{"compound": "La3Cu4Au2", "space_group": "C2/m", "method": "r2SCAN", "interband imaginary permittivity ε″ at 0.5 eV": 56, "interband imaginary permittivity ε″ at 0.75 eV": 49, "interband imaginary permittivity ε″ at 1 eV": 47, "interband imaginary permittivity ε″ at 1.25 eV": 40, "interband imaginary permittivity ε″ at 1.5 eV": 19, "interband imaginary permittivity ε″ at 2 eV": 6.0}
{"compound": "UPSe", "space_group": "#129", "method": "r2SCAN", "interband imaginary permittivity ε″ at 3 eV": 9.1, "interband imaginary permittivity ε″ at 5 eV": 10}
{"compound": "DyIr2B2", "space_group": "Fddd", "method": "r2SCAN", "interband imaginary permittivity ε″ at 0.5 eV": 41, "interband imaginary permittivity ε″ at 0.75 eV": 23, "interband imaginary permittivity ε″ at 1 eV": 16, "interband imaginary permittivity ε″ at 1.25 eV": 12, "interband imaginary permittivity ε″ at 1.5 eV": 9.0, "interband imaginary permittivity ε″ at 2 eV": 9.8}
{"compound": "intermetallic Sr2Pt7Al12", "space_group": "#174", "method": "r2SCAN", "interband imaginary permittivity ε″ at 0.5 eV": 65, "interband imaginary permittivity ε″ at 0.75 eV": 45, "interband imaginary permittivity ε″ at 1 eV": 43, "interband imaginary permittivity ε″ at 1.25 eV": 33, "interband imaginary permittivity ε″ at 1.5 eV": 23, "interband imaginary permittivity ε″ at 2 eV": 18}
{"compound": "strontium iron cobalt silicide SrFeCoSi2", "space_group": "#119", "method": "r2SCAN", "interband imaginary permittivity ε″ at 0.5 eV": 25, "interband imaginary permittivity ε″ at 0.75 eV": 22, "interband imaginary permittivity ε″ at 1 eV": 18, "interband imaginary permittivity ε″ at 1.25 eV": 23, "interband imaginary permittivity ε″ at 1.5 eV": 19, "interband imaginary permittivity ε″ at 2 eV": 11}
{"compound": "lanthanum palladium phosphide LaPd2P2", "space_group": "#129", "method": "r2SCAN", "interband imaginary permittivity ε″ at 3 eV": 12, "interband imaginary permittivity ε″ at 5 eV": 6.9}
{"compound": "La2Pt3InSi4", "space_group": "P-4m2", "method": "r2SCAN", "interband imaginary permittivity ε″ at 3 eV": 14, "interband imaginary permittivity ε″ at 5 eV": 8.8}
{"compound": "yttrium cobalt boride Y5Co2B6", "space_group": "#166", "method": "r2SCAN", "interband imaginary permittivity ε″ at 0.5 eV": 17, "interband imaginary permittivity ε″ at 0.75 eV": 13, "interband imaginary permittivity ε″ at 1 eV": 15, "interband imaginary permittivity ε″ at 1.25 eV": 23, "interband imaginary permittivity ε″ at 1.5 eV": 19, "interband imaginary permittivity ε″ at 2 eV": 18}
{"compound": "Ba2Cu2AsP", "space_group": "#187", "method": "r2SCAN", "interband imaginary permittivity ε″ at 0.5 eV": 0.88, "interband imaginary permittivity ε″ at 0.75 eV": 0.06, "interband imaginary permittivity ε″ at 1 eV": 0.83, "interband imaginary permittivity ε″ at 1.25 eV": 2.2, "interband imaginary permittivity ε″ at 1.5 eV": 3.5, "interband imaginary permittivity ε″ at 2 eV": 13}
{"compound": "tantalum nickel nitride Ta4Ni2N", "space_group": "#227", "method": "r2SCAN", "interband imaginary permittivity ε″ at 3 eV": 17, "interband imaginary permittivity ε″ at 5 eV": 13}
{"compound": "intermetallic MnZn2Ga", "space_group": "#139", "method": "r2SCAN", "interband imaginary permittivity ε″ at 0.5 eV": 80, "interband imaginary permittivity ε″ at 0.75 eV": 47, "interband imaginary permittivity ε″ at 1 eV": 30, "interband imaginary permittivity ε″ at 1.25 eV": 19, "interband imaginary permittivity ε″ at 1.5 eV": 14, "interband imaginary permittivity ε″ at 2 eV": 23}
{"compound": "intermetallic Mg2ZrPt", "space_group": "#63", "method": "r2SCAN", "interband imaginary permittivity ε″ at 0.5 eV": 63, "interband imaginary permittivity ε″ at 0.75 eV": 49, "interband imaginary permittivity ε″ at 1 eV": 35, "interband imaginary permittivity ε″ at 1.25 eV": 29, "interband imaginary permittivity ε″ at 1.5 eV": 22, "interband imaginary permittivity ε″ at 2 eV": 13}
{"compound": "YSc2SiC", "space_group": "#123", "method": "r2SCAN", "interband imaginary permittivity ε″ at 0.5 eV": 0.11, "interband imaginary permittivity ε″ at 0.75 eV": 3.2, "interband imaginary permittivity ε″ at 1 eV": 13, "interband imaginary permittivity ε″ at 1.25 eV": 18, "interband imaginary permittivity ε″ at 1.5 eV": 18, "interband imaginary permittivity ε″ at 2 eV": 15}
{"compound": "intermetallic Y3Pd4Sn4", "space_group": "#71", "method": "r2SCAN", "interband imaginary permittivity ε″ at 3 eV": 11, "interband imaginary permittivity ε″ at 5 eV": 8.4}
{"compound": "Rh2SnS3", "space_group": "P-3m1", "method": "r2SCAN", "interband imaginary permittivity ε″ at 3 eV": 14, "interband imaginary permittivity ε″ at 5 eV": 7.7}
{"compound": "intermetallic Zn5Ga", "space_group": "#189", "method": "r2SCAN", "interband imaginary permittivity ε″ at 0.5 eV": 62, "interband imaginary permittivity ε″ at 0.75 eV": 28, "interband imaginary permittivity ε″ at 1 eV": 35, "interband imaginary permittivity ε″ at 1.25 eV": 31, "interband imaginary permittivity ε″ at 1.5 eV": 38, "interband imaginary permittivity ε″ at 2 eV": 56}